Computed values

dimerized (100) face of Si0.5Ge0.5, each dimer carrying OH on its silicon atom and H on its germanium atom, with the OH groups zigzagging from side to side along the row, Cl atom (bonded to Al; one of 3 alike) of intact adsorbed AlCl3, coverage 0.82 per nm² | r2SCAN+rVV10 (remark: one random arrangement of the alloy) | Cl-Al bond distance: 2.12 Å | height above the topmost non-hydrogen atom of the adsorbate-free surface: 1.5 Å